First-principles data

At the r2SCAN with spin–orbit coupling level, orthorhombic Li2ScCl5 in #63 shows a r²SCAN energy gap with spin-orbit interaction of 3.75 eV.